With r2SCAN, we obtain for orthorhombic ZnSnO₂F₂ (Pmma, No. 51) a density of 5.92 g/cm³, an energy relative to competing phases of 15 meV per atom and a cohesive energy of the solid of 4.24 eV atom⁻¹.
Calculations on monoclinic Sr₃Ca₂Ge₂N₆ (C2/m, No. 12) with r2SCAN yield a density of 4.46 g/cm³, an energy relative to competing phases of -17 meV per atom and a cohesive energy of the solid of 4.42 eV atom⁻¹.
Calculations on cubic Zr₄Pd₄Sn₃Sb (P4̄3m, No. 215) with r2SCAN yield a density of 8.16 g/cm³, an energy relative to competing phases of 12 meV per atom and a Fermi-level density of states of 0.28 per eV per atom.
Calculations on orthorhombic Cs₂Ag₂GeTe₄ (Ibam, No. 72) (treated as non-magnetic) with r2SCAN yield a density of 5.41 g/cm³ and a cohesive energy of the solid of 2.83 eV atom⁻¹.
Calculations on trigonal TlBi₂ (P3̄m1, No. 164) with optB86b-vdW yield a density of 10.02 g/cm³ and a Fermi-level density of states of 0.553 per eV per atom.
Calculations on trigonal Ti₂Mo₃CrC₆ (P3m1, No. 156) with r2SCAN yield a density of 7.14 g/cm³, a cohesive energy of the solid of 6.70 eV atom⁻¹ and a Fermi-level density of states of 0.213 per eV per atom.
With r²SCAN+U, we obtain for triclinic V₂W₂O₁₁ (P1̄, No. 2) a density of 5.51 g/cm³ and an energy relative to competing phases of 23 meV per atom.
Calculations on hexagonal Sc₂ZrN₃ (P6₃/mmc, No. 194) with r2SCAN yield a density of 5.33 g/cm³, an energy relative to competing phases of 57 meV per atom, a cohesive energy of the solid of 6.77 eV atom⁻¹ and a Fermi-level density of states of 0.05 per eV per atom.
Calculations on monoclinic CuAu₂O₄ (P2₁/c, No. 14) with r²SCAN+U yield a density of 9.98 g/cm³ and an energy relative to competing phases of -9 meV per atom.
With r²SCANh, we obtain for tetragonal CdGe₇P₂ (I4̄m2, No. 119) a density of 5.01 g/cm³ and an energy relative to competing phases of 42 meV per atom.
Calculations on TiSn7O16 (Immm) with r2SCAN yield a density of 6.61 g/cm³, an energy relative to competing phases of 15 meV per atom and a cohesive energy of the solid of 5.08 eV atom⁻¹.
With r2SCAN, we obtain for tetragonal LiZn₁₄Pd₄AlO₂₀ (P4̄2m, No. 111) a density of 5.97 g/cm³, an energy relative to competing phases of 36 meV per atom and a cohesive energy of the solid of 4.00 eV atom⁻¹.
Calculations on HfN (P63/mmc) with r2SCAN yield a density of 13.55 g/cm³, a cohesive energy of the solid of 7.34 eV atom⁻¹ and a Fermi-level density of states of 0.167 per eV per atom. Measurements on HfN (Fm-3m) find a density of 14 g/cm³ (theoretical density). Measurements on HfN (NaCl type, Fm-3m) find a cohesive energy of 8.03 eV per atom.
With r2SCAN, we obtain for cubic Al₄SiC₂ (Fd3̄m, No. 227) a density of 2.73 g/cm³ and a cohesive energy of the solid of 4.97 eV atom⁻¹.
With r²SCAN+rVV10, we obtain for monoclinic Ag₂HgO₂ (C2/m, No. 12) a density of 8.72 g/cm³ and a cohesive energy of the solid of 2.76 eV atom⁻¹.
Calculations on thortveitite-type Sc2Ge2O7 (C2/m) with r2SCAN yield a density of 4.20 g/cm³, an energy relative to competing phases of 11 meV per atom and a cohesive energy of the solid of 6.01 eV atom⁻¹.
Calculations on orthorhombic ScMo₂C₂H (Immm, No. 71) with PBEsol yield a density of 6.95 g/cm³, an energy relative to competing phases of 1 meV per atom and a Fermi-level density of states of 0.47 per eV per atom.
Calculations on monoclinic BiCl₃ (C2/m, No. 12) with r2SCAN yield a density of 3.91 g/cm³ and a cohesive energy of the solid of 2.69 eV atom⁻¹. Experiment gives BiCl3 (Pna21) a density of 4.75 g/cm³ (printed as specific gravity) and a cohesive energy of 951.2 kJ/mol, or 2.465 eV per atom (298 K, enthalpy of atomisation at 298.15 K).
With r²SCAN+D4, we obtain for Ti2NbTe6 (P-31m) a density of 6.37 g/cm³, an energy relative to competing phases of 22 meV per atom and a Fermi-level density of states of 0.58 per eV per atom.
With r²SCAN+rVV10, we obtain for PF3 (Pna21) a density of 2.24 g/cm³, an energy relative to competing phases of 38 meV per atom and a cohesive energy of the solid of 4.04 eV atom⁻¹.
With r2SCAN, we obtain for cubic Pt₆Sn₂B (Fm3̄m, No. 225) a density of 16.58 g/cm³, an energy relative to competing phases of 164 meV per atom, a cohesive energy of the solid of 5.41 eV atom⁻¹ and a Fermi-level density of states of 0.90 per eV per atom.
Calculations on Mg2Ti3C2O3 (R-3m) with r2SCAN yield a density of 4.47 g/cm³, an energy relative to competing phases of 14 meV per atom, a cohesive energy of the solid of 6.29 eV atom⁻¹ and a Fermi-level density of states of 0.19 per eV per atom.
With r2SCAN, we obtain for cubic LiTi₃N₄ (Pm3̄m, No. 221) a density of 4.72 g/cm³, an energy relative to competing phases of 64 meV per atom, a cohesive energy of the solid of 6.02 eV atom⁻¹ and a Fermi-level density of states of 0.15 per eV per atom.
Calculations on monoclinic Be₂GeSiN₄ (P2₁, No. 4) with r2SCAN yield a density of 4.14 g/cm³, an energy relative to competing phases of 6 meV per atom and a cohesive energy of the solid of 5.49 eV atom⁻¹.